Q: What does r2SCAN give for a Zn atom (bonded to 5 O; 3.68 Å from the defect) at an O vacancy holding one H (charge +1; as H on metal; the missing O was bonded to 3 In and 1 Zn; nearest metals In at 2.1 Å, In at 2.3 Å, In at 2.4 Å, Zn at 2.4 Å and Zn at 3.0 Å) in non-crystalline InGaZnO4 (remark: such values missed their lab check; a learned potential made the glass)?
A: The electric quadrupole interaction constant C_Q(⁶⁷Zn) is 30.5 MHz and the asymmetry parameter η of the electric field gradient tensor is 0.65.

Q: What does r2SCAN with semicore states give for a Zn atom (bonded to 5 O at 1.93 to 2.13 Å) in amorphous In-Zn-O with In:Zn = 1:1 (defect-free, quenched sample 3) (remark: such values missed their lab check; a learned potential made the glass)?
A: The electric quadrupole interaction constant C_Q(⁶⁷Zn) is 9.0 MHz.

Q: What does LAK on r2SCAN geometries give for a Zn atom (bonded to 3 O and 1 H; to 4 O without the defect; 1.80 Å from the defect) at interstitial H (charge -1; as H on metal; nearest metals Zn at 1.6 Å, Zn at 1.8 Å, Zn at 1.8 Å, Zn at 2.5 Å and Zn at 3.3 Å) in amorphous In-Zn-O with In:Zn = 1:3 (remark: such values missed their lab check; a learned potential made the glass; usually not the lowest form at this charge)?
A: The electric quadrupole interaction constant C_Q(⁶⁷Zn) is 32.4 MHz.

Task: estimate the r2SCAN result for a Zn atom (bonded to 5 O; 3.43 Å from the defect) at an O vacancy (charge +2; the missing O was bonded to 2 In, 1 Ga and 1 Zn; nearest metals Ga at 2.0 Å, In at 2.1 Å, In at 2.5 Å, Zn at 2.6 Å and Zn at 3.2 Å) in amorphous In-Ga-Zn oxide (In:Ga:Zn = 4:2:3) (remark: such values missed their lab check; a learned potential made the glass).
Answer: electric quadrupole interaction constant C_Q(⁶⁷Zn) -11.5 MHz and asymmetry parameter η of the electric field gradient tensor 0.58

Q: What does HSE06 on r2SCAN geometries give for a Zn atom (bonded to 4 O; 2.87 Å from the defect) at interstitial H (charge -1; as H on metal; nearest metals Zn at 1.6 Å, Ga at 2.4 Å, Zn at 2.8 Å, Zn at 2.9 Å and Zn at 3.0 Å) in In-Ga-Zn oxide (amorphous, 1:3:6 metal atomic ratio) (remark: such values missed their lab check; a learned potential made the glass; usually not the lowest form at this charge)?
A: The electric quadrupole interaction constant C_Q(⁶⁷Zn) is -21.5 MHz.

Task: estimate the r2SCAN with semicore states result for a Zn atom (bonded to 4 O at 1.91 to 2.00 Å) in In-Ga-Zn oxide (amorphous, 1:1:4 metal atomic ratio) (defect-free, quenched sample 2) (remark: such values missed their lab check; a learned potential made the glass).
Answer: electric quadrupole interaction constant C_Q(⁶⁷Zn) -20.0 MHz

Task: estimate the HSE06 on r2SCAN geometries result for a Zn atom (neighbours O at 1.98, 1.99 and 2.01 Å; H at 1.61 Å; nearest metal In at 2.77 Å; 1.61 Å from the defect) at interstitial H (charge -1; as H on metal; nearest metals Zn at 1.6 Å, In at 1.8 Å, In at 3.0 Å, Ga at 3.2 Å and In at 3.2 Å) in amorphous In-Ga-Zn oxide (In:Ga:Zn = 4:1:1) (remark: such values missed their lab check; a learned potential made the glass; usually not the lowest form at this charge).
Answer: electric quadrupole interaction constant C_Q(⁶⁷Zn) 20.2 MHz and asymmetry parameter η of the electric field gradient tensor 0.36

Q: What does HSE06 on r2SCAN geometries give for a Zn atom (bonded to 4 O at 1.90 to 2.06 Å) (the higher in coupling of 2 such) in amorphous In-Ga-Zn oxide (In:Ga:Zn = 5:1:6) (defect-free, quenched sample 2) (remark: such values missed their lab check; a learned potential made the glass)?
A: The electric quadrupole interaction constant C_Q(⁶⁷Zn) is 21.8 MHz.